Calculated properties

The (100) facet of CoNa₃O₂ (No. 136) (t_film = 4.6 Å) was studied in hybrid DFT (HSE06), where its largest local spin magnetic moment μ_spin equals 1.866 μ_B.
The (11-20) surface of CoNiCu4 (P3m1) (3.7 Å film) was studied in DFT (PBEsol) (remark: doubtful: the result may have an error that comes from the set-up or the analysis), where its largest local spin magnetic moment μ_spin equals 1.925 μ_B.
Within hybrid DFT (HSE06), the (001) surface of Mo2VO6 (P42/mnm) (8.3 Å film) (remark: doubtful: the cell's symmetry or starting geometry may have kept it from a lower structure) is found to have a largest local spin magnetic moment μ_spin of 1.716 μ_B.
Within AM05, a neutral Ga vacancy (site 2 of 5) in InGa5AlAs7 (R3m) (42-atom cell) is found to have a largest local spin magnetic moment μ_spin of 0.121 μ_B.
Within PBEsol+U+SOC, Al₄CdMnO₈ (No. 216) is found to have a largest local spin magnetic moment μ_spin of 4.617 μ_B and a maximum absolute local orbital moment of 0.001 μ_B.
Within DFT (r2SCAN), cupric selenate (No. 15) is found to have a largest local spin magnetic moment μ_spin of 0.697 μ_B. When CuSeO4 (Pnma) is measured, the ordered moment is 0.9 μB (for Cu, 7.2 K).
Mn2HfWO8 (Cmmm) was studied in DFT (PBEsol) (remark: not the ground state), where its largest local spin magnetic moment μ_spin equals 3.300 μ_B.
Within DFT (PBEsol), Cl₆InNiRb (No. 149) is found to have a largest local spin magnetic moment μ_spin of 1.459 μ_B.
Mn substituting for Rh in InRhF6 (R-3) (1 in 4) was studied in BEEF-vdW, where its largest local spin magnetic moment μ_spin equals 3.767 μ_B.
Within HSEsol, an isolated sheet of As₂F₁₂Mn (No. 2) (2L) is found to have a largest local spin magnetic moment μ_spin of 4.471 μ_B.
Within DFT (PBEsol), the (101̄0) facet of D019 Co₃Ti (No. 194) (t_film = 8.7 Å) is found to have a largest local spin magnetic moment μ_spin of 1.543 μ_B.
The (010) surface of CrMnSb2O8 (Cmmm) (9.9 Å film) was studied in hybrid DFT (HSE06) (remark: not the ground state), where its largest local spin magnetic moment μ_spin equals 3.540 μ_B.